Computed values

(112̄0) GaTi₄C₂Se surface in P6̄m2, No. 187, 7.8 Å thick layer by PET-MAD-S 1.6 (machine-learned potential) → surface energy per unit area 2.14 J m-2
(0 0 1) IrTiGe surface in Pnma, No. 62, 11.0 Å thick layer by mBEEF (remark: doubtful: it includes the strain energy of another functional's geometry) → surface energy per unit area 2.31 J m-2
(101̄0) Pd₂YSi surface in P6₃/mmc, No. 194, 3.7 Å thick layer by r2SCAN+rVV10 → surface energy per unit area 1.98 J m-2
SrCuP in P-6m2, (11-20) surface, 10.1 Å film by PET-OMat-S (machine-learned potential) → surface energy per unit area 0.88 J m-2
(1 1 0) Nb₂Ta₄C₅ surface in C2/m, No. 12, 13.5 Å thick layer by PET-OMat-S (machine-learned potential) → surface energy per unit area 2.43 J m-2
(1 0 0) Ni₂PtFe surface in I4̄m2, No. 119, 3.6 Å thick layer by HSE06 hybrid DFT (remark: doubtful: it includes the strain energy of another functional's geometry) → surface energy per unit area 2.01 J m-2
(1 1 0) Ga₃N₂P surface in Cmc2₁, No. 36, 10.2 Å thick layer by DFT (PBEsol) → surface energy per unit area 1.08 J m-2
(1 1 0) ZnMg₅O₆ surface in P4̄m2, No. 115, 4.0 Å thick layer by DFT (PBEsol) → surface energy per unit area 1.13 J m-2
(0 0 1) rocksalt NpN surface, 19.2 Å thick layer by DFT-LDA → surface energy per unit area 1.85 J m-2
UFe2CSi in Cmcm, (100) surface, 7.3 Å film by r2SCAN meta-GGA (remark: doubtful: it includes the strain energy of another functional's geometry) → surface energy per unit area 2.54 J m-2
GaB2P2Sb in P3m1, (11-20) surface, 7.2 Å film by r2SCAN+D4 (remark: doubtful: it includes the strain energy of another functional's geometry) → surface energy per unit area 0.99 J m-2
ZrCo2P2 in P-3m1, (11-20) surface, 3.6 Å film by SevenNet-l3i5 (machine-learned potential) → surface energy per unit area 1.70 J m-2